DFT results

## Ag(001) on Mo2N(101) (anti-anatase structure)
r²SCAN+rVV10 results
work of separation: 2.01 J/m²
work of adhesion (at most twice the metal's surface energy): 2.01 J/m²
contact angle: 56 degrees
spacing: 2.03 Å

## CuCl(110)/BeSe(110) junction
r²SCAN+rVV10 results
work of separation: 0.89 J/m²
shortest distance across: 2.09 Å
interface dipole: -0.61 eV

## Ge2Sb2Te5(0001)/hexagonal CdSe(10-10) heterointerface
r²SCAN+rVV10 with HSE06 band edges results
valence offset (film less substrate): 0.89 eV
conduction offset (film less substrate): -0.24 eV

## crystalline Tc on amorphous ZrO2 with 2 O/nm² between them
r²SCAN with HSE06 band edges results
remark: a learned potential made the glass; doubtful
hole barrier: 3.646 eV

## vertical MoTe2/WSe2 heterostructure of monolayers
r²SCAN+rVV10 results
binding energy: 17.26 meV/Å²
spacing: 3.729 Å
interface dipole: -0.039 eV

## BP(111)B/CaF2(111) heterointerface
r²SCAN+rVV10 with HSE06 band edges results
valence offset (film less substrate): 5.67 eV
conduction offset (film less substrate): -1.88 eV

## interface between FeCo2Si and 6H-SiC(0001)
DFT (r2SCAN) results
interface energy: 3.42 J/m²

## I-42d AgGaSe2(101) on P3121 BaZnO2(01-12)
r²SCAN+rVV10 results
work of separation: 1.31 J/m²
shortest distance across: 1.82 Å
interface dipole: 1.57 eV

## Zr5Te4(110) contact to SrSe(100)
r²SCAN+rVV10 with HSE06 band edges results
remark: this method failed a lab check: a barrier's change between two metals on one substrate
electron barrier: 1.01 eV
hole barrier: 1.92 eV

## SiGe3–Si0.8Nb0.2O2.1 interface
dielectric-dependent PBE0 results
remark: a learned potential made the glass; this method failed its lab check
theoretical insulator gap: 7.524 eV

## R-3m RbHoSe2(0001) on P-3m1 SrZn2As2(0001)
r²SCAN+rVV10 results
work of separation: 0.27 J/m²
shortest distance across: 3.67 Å
interface dipole: -1.77 eV

## FeW/HfO2
r²SCAN with HSE06 band edges results
remark: a learned potential made the glass; doubtful
hole barrier: 3.96 eV

## GaN–Sc0.8Zr0.2O1.37N0.15 interface
dielectric-dependent PBE0 results
remark: a learned potential made the glass
theoretical insulator gap: 4.900 eV

## Ti(0001) on Ta-ended TaN(0001) (ε-TaN structure)
r²SCAN+rVV10 results
spacing: 2.21 Å

## F-43m ZnTe(110) on P21/m PbTi3O7(100)
r²SCAN+rVV10 results
work of separation: 0.27 J/m²
shortest distance across: 1.99 Å
interface dipole: 0.79 eV

## Cr3Nb/SiO2
r²SCAN with HSE06 band edges results
remark: a learned potential made the glass; doubtful
hole barrier: 5.282 eV

## LuRh2(111)/BeSiN2(010) junction
r²SCAN+rVV10 results
shortest distance across: 2.27 Å
interface dipole: -0.31 eV

## ZnSiAs2(110)/InGaP2(100) [zincblende (110)] heterointerface
r²SCAN+rVV10 results
remark: not checked against measurements
valence offset (film less substrate): 0.23 eV
conduction offset (film less substrate): 0.17 eV

## TaB on GaAs(001)
r²SCAN with HSE06 band edges results
remark: this method failed its lab check
electron barrier: 0.75 eV
hole barrier: 0.47 eV

## interface between TiGa3 and Si(001)
DFT (r2SCAN) results
interface energy: 1.11 J/m²

## Ta3Sn on c-BN(110)
r²SCAN with HSE06 band edges results
remark: this method failed its lab check
electron barrier: 3.05 eV
hole barrier: 2.73 eV

## Cd(0001)/Gd2O3(110) junction
r²SCAN+rVV10 results
shortest distance across: 2.29 Å
interface dipole: 1.68 eV

## SmSF(001)/PbTi3O7(001) junction
r²SCAN+rVV10 results
work of separation: 0.86 J/m²
shortest distance across: 2.21 Å
interface dipole: 1.85 eV

## Nb(110)/LaOBr(001) stack
r²SCAN+rVV10 results
remark: this method failed a lab check: a work of adhesion's change between two substrates
work of separation: 0.57 J/m²
work of adhesion (at most twice the metal's surface energy): 0.57 J/m²
contact angle: 140 degrees